Computed values

DFT (PBEsol) predicts that La2Au3Cu (space group Pmm2, No. 25) has an aggregate compressional wave velocity VP of 3.136 km s⁻¹, a polycrystalline shear wave velocity of 1.290 km s⁻¹ and a θD from elastic constants of 153.7 K. SevenNet-0 (machine-learned potential) gives ordered W3Ge0.5Si0.5 (space group Pm-3, No. 200) an aggregate compressional wave velocity VP of 4.911 km s⁻¹, a polycrystalline shear wave velocity of 2.239 km s⁻¹ and a θD from elastic constants of 301.7 K. PET-OMat-S (machine-learned potential) predicts that Ag3NbSe4 (space group P-43m, No. 215) has an aggregate compressional wave velocity VP of 2.644 km s⁻¹, a polycrystalline shear wave velocity of 1.397 km s⁻¹ and a θD from elastic constants of 149.0 K. Experimentally, Ta0.75Nb0.25 (alloy, Im-3m) has a Debye temperature of 260 K. PET-OMAD-S (machine-learned potential) gives ordered Ta0.75Nb0.25 (space group Fm-3m, No. 225) an aggregate compressional wave velocity VP of 3.650 km s⁻¹, a polycrystalline shear wave velocity of 1.239 km s⁻¹ and a θD from elastic constants of 161.2 K. PET-OMAD-S (machine-learned potential) gives ZrNH (space group F-43m) an aggregate compressional wave velocity VP of 7.691 km s⁻¹, a polycrystalline shear wave velocity of 4.327 km s⁻¹ and a θD from elastic constants of 660.1 K. DFT (PBEsol) gives InGa3SbAs3 (space group Pm, No. 6) an aggregate compressional wave velocity VP of 4.383 km s⁻¹, a polycrystalline shear wave velocity of 2.498 km s⁻¹ and a θD from elastic constants of 281.1 K. GFN1-xTB (tight binding) gives PdAg7 (space group Fm-3m, No. 225) an aggregate compressional wave velocity VP of 3.944 km s⁻¹, a polycrystalline shear wave velocity of 1.614 km s⁻¹ and a θD from elastic constants of 205.6 K. DFT (PBEsol) predicts that Co5Pt (space group Cmmm, No. 65) has an aggregate compressional wave velocity VP of 5.767 km s⁻¹, a polycrystalline shear wave velocity of 3.113 km s⁻¹ and a θD from elastic constants of 461.1 K. Measurements on AgCl (Fm-3m) find a longitudinal speed of sound of 3.132 km/s (rock salt, 293 K, Hill average of single-crystal constants, ultrasonic pulse), a transverse speed of sound of 1.206 km/s (rock salt, 300 K, Hill average of single-crystal constants, ultrasonic pulse) and a Debye temperature of 183 K. DFT (PBEsol) predicts that NaCl-type AgCl has an aggregate compressional wave velocity VP of 3.385 km s⁻¹, a polycrystalline shear wave velocity of 1.149 km s⁻¹ and a θD from elastic constants of 142.9 K. MACE-MPA-0 (machine-learned potential) predicts that TiNbZn4 (space group F-43m) has an aggregate compressional wave velocity VP of 5.550 km s⁻¹, a polycrystalline shear wave velocity of 3.035 km s⁻¹ and a θD from elastic constants of 406.3 K. DFT (PBEsol) gives Pb3SrO4 (space group Pm-3m) an aggregate compressional wave velocity VP of 4.107 km s⁻¹, a polycrystalline shear wave velocity of 2.165 km s⁻¹ and a θD from elastic constants of 279.1 K. DFT (PBEsol) gives La3ScS4 (space group Pm-3m, No. 221) an aggregate compressional wave velocity VP of 5.247 km s⁻¹, a polycrystalline shear wave velocity of 2.796 km s⁻¹ and a θD from elastic constants of 326.7 K. PET-OMAD-S (machine-learned potential) gives Cd6Ga2N (space group Fm-3m, No. 225) an aggregate compressional wave velocity VP of 3.408 km s⁻¹, a polycrystalline shear wave velocity of 1.539 km s⁻¹ and a θD from elastic constants of 193.1 K. r2SCAN meta-GGA predicts that Sc4RuIr3 (space group Im-3m) has an aggregate compressional wave velocity VP of 5.187 km s⁻¹, a polycrystalline shear wave velocity of 2.828 km s⁻¹ and a θD from elastic constants of 368.6 K. DFT (PBEsol) predicts that HfZr2Ti3Al6 (space group C2/m, No. 12) has an aggregate compressional wave velocity VP of 6.129 km s⁻¹, a polycrystalline shear wave velocity of 3.462 km s⁻¹ and a θD from elastic constants of 443.9 K. r2SCAN meta-GGA predicts that Ba6SrMg2Ca3 (space group Imm2, No. 44) has an aggregate compressional wave velocity VP of 2.655 km s⁻¹, a polycrystalline shear wave velocity of 1.549 km s⁻¹ and a θD from elastic constants of 140.8 K. optB88-vdW predicts that Mg2SiSe4 (space group Fd-3m) has an aggregate compressional wave velocity VP of 5.018 km s⁻¹, a polycrystalline shear wave velocity of 2.719 km s⁻¹ and a θD from elastic constants of 317.6 K. MACE-MPA-0 (machine-learned potential) gives Co3Pt (space group Pm-3m) an aggregate compressional wave velocity VP of 5.423 km s⁻¹, a polycrystalline shear wave velocity of 3.030 km s⁻¹ and a θD from elastic constants of 435.4 K. DFT (PBEsol) predicts that Sr2Cu3Al (space group Cm, No. 8) has an aggregate compressional wave velocity VP of 3.709 km s⁻¹, a polycrystalline shear wave velocity of 1.863 km s⁻¹ and a θD from elastic constants of 225.8 K. DFT (PBEsol) predicts that Ti3GaAl2 (space group Cmmm) has an aggregate compressional wave velocity VP of 6.818 km s⁻¹, a polycrystalline shear wave velocity of 3.927 km s⁻¹ and a θD from elastic constants of 520.4 K. DFT (PBEsol) gives Sr6Sb2AsBr3 (space group C2/m) an aggregate compressional wave velocity VP of 3.239 km s⁻¹, a polycrystalline shear wave velocity of 1.853 km s⁻¹ and a θD from elastic constants of 188.7 K. DFT (PBEsol) predicts that Ba2CdSeO6 (space group Fm-3m, No. 225) has an aggregate compressional wave velocity VP of 5.543 km s⁻¹, a polycrystalline shear wave velocity of 3.017 km s⁻¹ and a θD from elastic constants of 420.4 K. r2SCAN meta-GGA predicts that Ga3AlP2Sb2 (space group Cmm2, No. 35) has an aggregate compressional wave velocity VP of 5.188 km s⁻¹, a polycrystalline shear wave velocity of 3.041 km s⁻¹ and a θD from elastic constants of 346.0 K. When ZnO (P63mc) is measured, the longitudinal speed of sound is 6.37 km/s (303 K), the transverse speed of sound is 2945 m/s (single crystal, thickness shear mode) and the Debye temperature is 416 K. DFT (PBEsol) predicts that B3 ZnO has an aggregate compressional wave velocity VP of 5.876 km s⁻¹, a polycrystalline shear wave velocity of 2.610 km s⁻¹ and a θD from elastic constants of 384.6 K.